Calculated properties

## amorphous multicomponent oxide with In, Ga and Zn cations in a mole ratio of 5:1:3, In atom (bonded to 6 O; 3.40 Å from the defect) at interstitial H (charge -1; as H on metal; nearest metals In at 1.8 Å, In at 2.3 Å, In at 2.4 Å, Zn at 2.7 Å and In at 3.4 Å)
HSE06 on r²SCAN geometries results
remark: such values missed their lab check, which had only other elements; a learned potential made the glass; usually not the lowest form at this charge; includes a lasting rearrangement of the glass
¹¹⁵In quadrupolar coupling constant C_Q: -156 MHz

## amorphous multicomponent oxide with In, Ga and Zn cations in a mole ratio of 10:1:1, In atom (neighbours O at 2.13, 2.14, 2.16, 2.23 and 2.23 Å; nearest metal Zn at 3.09 Å; 2.7 Å from the defect) at an O vacancy (charge +1; the missing O was bonded to 4 In; nearest metals In at 2.2 Å, In at 2.3 Å, In at 2.4 Å and In at 2.7 Å)
r2SCAN results
remark: not checked against measurements; a learned potential made the glass; it may ionize in a larger cell; this method's Ga and In couplings were 30 to 70% too small in two measured radicals; the isotropic part lacks core polarization; this form is never the stable one in HSE06
¹¹⁵In isotropic hyperfine coupling constant: 291 MHz
principal ¹¹⁵In hyperfine coupling constant of least magnitude: 289 MHz
principal value of A(¹¹⁵In) with the second-largest magnitude: 290 MHz
¹¹⁵In hyperfine coupling tensor principal component (largest in magnitude): 293 MHz

## surface reaction N$_2$H$_4$(ads) → 2 NH$_2$(ads) on Mo(110) with 2.3 preadsorbed Cp ligands per nm², 1.75 nm² cell
RPBE//rev-vdW-DF2 results
remark: any barrier to entering the layer is left out
TS energy vs. gas-phase reactant: 0.07 eV

## monoclinic HfO2 (P21/c), As on O's site, on the O site with 3 Hf neighbours at a mean 2.08 Å, net spin 0 μB at charge +3 and 1 μB at charge +2, in a metastable form at charge +3
HSE06 results
remark: it has rearranged away from the named sites; one charge is never the lowest (negative U); such values missed their lab check
Franck–Condon shift dFC in charge state +3, from the geometry of charge state +2: 1.46 eV
electron–phonon coupling strength (Huang–Rhys factor) in charge state +3, from the geometry of charge state +2: 37
effective phonon energy ħΩ in charge state +3, along the +3/+2 configuration coordinate: 35 meV
Franck–Condon shift dFC in charge state +2, from the geometry of charge state +3: 1.79 eV
electron–phonon coupling strength (Huang–Rhys factor) in charge state +2, from the geometry of charge state +3: 67
effective phonon energy ħΩ in charge state +2, along the +3/+2 configuration coordinate: 24 meV

## single gas-phase pair of neutral Te and Ir atoms, lowest electronic state found, head-on collision, vs. center-of-mass energy
scalar-relativistic Hartree-Fock results
remark: not checked against measurements; lacks spin-orbit coupling, which matters here
apsis of the collision at 1 eV: 2.062 Å
apsis of the collision at 3 eV: 1.964 Å
apsis of the collision at 10 eV: 1.773 Å
apsis of the collision at 30 eV: 1.551 Å
apsis of the collision at 100 eV: 1.275 Å

## dissociation step Mo(HCl)(NH)Cl₃(ad) → Mo(NH)Cl₃(ad) + HCl(ad) on β-Mo₂N(001) with mixed Mo/N termination
harmonic transition-state theory on r²SCAN+rVV10//rev-vdW-DF2 results
remark: the same calculation in rev-vdW-DF2 missed its lab check on barriers; the program warned about an electronic state; only an estimate, as no saddle converged
log10 of the reverse rate constant in s⁻¹ at 300 °C, per site at unit coverages: 8.0

## Si(100)-(2×1), with one H on each dimer atom, then modified (added HCl: 0.8 per nm²), recoil ejection of SiH2 from the surface, kick along the outward normal to the group SiH2 as a whole, which has 2 Si-Si bonds to the surface and whose Si lies 1.78 Å below the highest atom, 1.18 nm² cell at 0 K
r²SCAN molecular dynamics results
remark: not checked against measurements
est. post-escape outward K.E. of SiH₂ (recoil energy 6.438 eV): 0.00 eV
est. post-escape outward K.E. of SiH₂ (recoil energy 7.434 eV): 1.45 eV

## SiOCH, modeled as methylated amorphous SiO₂ with 2.8 Si-CH₃ and 1.4 OH per nm², reaction EtSH → SEt* + H* (by S-H scission, opening one of the surface's Si-O bonds; EtSH = ethanethiol), 10 Pa gas pressure, 1.45 nm² cell
transition-state theory on HSE06-D3(BJ)//r²SCAN+rVV10 results
remark: r2SCAN+rVV10 missed its lab check on sticking probabilities; one patch of a glass that a learned potential made; the slab may have a lower form
Arrhenius activation energy Ea with the adsorbed state as initial state, T = 250 °C: 1.45 eV
common logarithm of the forward reaction rate coefficient (per second, from the adsorbed state) at 250 °C: -2.9
base-10 logarithm of the reverse rate coefficient in s⁻¹ at 250 °C: 1.9
log₁₀ of the forward reaction rate per surface site (s⁻¹) at 250 °C, back reaction ignored: -8.7

## amorphous Si₃N₄ (NH₂: 4.3 nm⁻², NH: 4.3 nm⁻²), C atom (in C2H4O; bonded to 3 H and C) of reacted MeCHO (inserted into a surface Si-N bond), coverage 0.86 × 10¹⁴ cm⁻²
r²SCAN ΔSCF on r²SCAN+rVV10 geometries results
remark: not checked against measurements; one small patch, and a learned potential made the glass; the surface is metastable, as it has a lower form; other products may be lower
core-level C 1s binding-energy shift (relative to C bonded to 3 H and C in gaseous MeCHO): -2.25 eV
initial-state part of the C 1s shift (relative to C bonded to 3 H and C in gaseous MeCHO): -1.02 eV
final-state (screening) part of the C 1s shift (relative to C bonded to 3 H and C in gaseous MeCHO): -1.23 eV

## α-GeTe, interstitial Zn atom
HSE06 results
minimum Zn–Ge interatomic distance in charge state +2: 2.50 Å
minimum Zn–Ge interatomic distance in charge state 0: 2.44 Å

## SiH₂ adsorbed on the Ni(111) surface
rev-vdW-DF2 results
closest Si(ads)–Ni(surf) contact: 2.19 Å
closest H(ads)–Ni(surf) contact: 1.55 Å
longest intra-adsorbate Si-H bond length: 1.77 Å

## dissociation of adsorbed RhCl(PF₃)₂ into adsorbed Rh(PF₃)₂ and Cl on H-precovered Rh(111) (5.1 H atoms per nm²), A = 1.57 nm²
RPBE//rev-vdW-DF2 results
remark: it may split as it lands; the top lies below the separated reactants or products
activation barrier relative to the adsorbed reactant: -0.10 eV